formula & system & functional & remark & result \\
\hline
amorphous indium gallium oxide with an atomic In:Ga ratio of 1:1 & O atom (bonded to 2 In and 1 Ga; 2.84 Å from the defect) at an O vacancy (charge +2; the missing O was bonded to 2 In and 1 Ga; nearest metals In at 1.9 Å, In at 2.3 Å, Ga at 2.6 Å, Ga at 3.1 Å and In at 3.2 Å) & LAK on r2SCAN geometries & such values missed their lab check; a learned potential made the glass & quadrupole coupling C_Q of ¹⁷O 3.70 MHz \\
amorphous In-Zn oxide (In:Zn = 1:3) & O atom (bonded to 1 In and 2 Zn; to 1 In and 3 Zn without the defect; 2.88 Å from the defect) at an O vacancy (charge +2; the missing O was bonded to 1 In and 3 Zn; nearest metals Zn at 2.2 Å, Zn at 2.2 Å, In at 2.6 Å, Zn at 2.6 Å and Zn at 3.5 Å) & DFT-r2SCAN & such values missed their lab check; a learned potential made the glass; the sign means little, as η is near 1 & quadrupole coupling C_Q of ¹⁷O -3.87 MHz; field-gradient asymmetry η 0.92 \\
amorphous gallium zinc oxide with an atomic Ga:Zn ratio of 1:1 & O atom (bonded to 1 Ga and 2 Zn at 1.80 to 1.95 Å) (the highest in coupling of 3 such), non-defective cell, melt-quench realization 6 & DFT-r2SCAN & such values missed their lab check; a learned potential made the glass & quadrupole coupling C_Q of ¹⁷O 4.83 MHz; field-gradient asymmetry η 0.44 \\
amorphous indium gallium oxide with an atomic In:Ga ratio of 1:2 & O atom (bonded to 2 In and 2 Ga; 3.68 Å from the defect) at interstitial H (charge -1; as a hydroxyl; nearest metals Ga at 2.4 Å, Ga at 2.5 Å, Ga at 2.7 Å, Ga at 2.8 Å and In at 3.2 Å) & LAK on r2SCAN geometries & such values missed their lab check; a learned potential made the glass; it may ionize in a larger cell; metals trap two of the electrons, and in HSE06 such forms are almost never as stable as charge +1; the sign means little, as η is near 1 & quadrupole coupling C_Q of ¹⁷O 3.54 MHz \\
amorphous gallium zinc oxide with an atomic Ga:Zn ratio of 5:1 & O atom (bonded to 1 Ga and 2 Zn at 1.83 to 1.99 Å), non-defective cell, melt-quench realization 3 & HSE06 on r2SCAN geometries & such values missed their lab check; a learned potential made the glass & quadrupole coupling C_Q of ¹⁷O 5.92 MHz \\
amorphous gallium zinc oxide with an atomic Ga:Zn ratio of 1:5 & O atom (bonded to 1 Ga and 3 Zn; to 1 Ga and 2 Zn without the defect; 3.70 Å from the defect) at an O vacancy holding one H (charge +1; as H on metal; the missing O was bonded to 1 Ga and 3 Zn; nearest metals Ga at 1.7 Å, Zn at 2.0 Å, Zn at 2.3 Å, Zn at 2.4 Å and Zn at 3.4 Å) & LAK on r2SCAN geometries & such values missed their lab check; a learned potential made the glass & quadrupole coupling C_Q of ¹⁷O -1.32 MHz \\
amorphous indium zinc oxide with an atomic In:Zn ratio of 1:2 & O atom (bonded to 3 In and 1 Zn; 2.95 Å from the defect) at an O vacancy holding one H (charge -1; as H on metal; the missing O was bonded to 5 Zn; nearest metals Zn at 1.8 Å, Zn at 1.9 Å, Zn at 2.1 Å, Zn at 2.2 Å and Zn at 2.3 Å) & DFT-r2SCAN & such values missed their lab check; a learned potential made the glass; it may ionize in a larger cell; metals trap two of the electrons, and in HSE06 such forms are almost never as stable as charge +1 & quadrupole coupling C_Q of ¹⁷O 2.62 MHz; field-gradient asymmetry η 0.28 \\
amorphous Ga-Zn oxide (Ga:Zn = 1:2) & O atom (bonded to 1 Ga and 3 Zn; 3.47 Å from the defect) at an O vacancy (charge +2; the missing O was bonded to 1 Ga and 3 Zn; nearest metals Zn at 2.1 Å, Ga at 2.3 Å, Zn at 2.5 Å, Zn at 2.7 Å and Zn at 2.9 Å) & DFT-r2SCAN & such values missed their lab check; a learned potential made the glass; includes a lasting rearrangement of the glass & quadrupole coupling C_Q of ¹⁷O 3.18 MHz; field-gradient asymmetry η 0.30 \\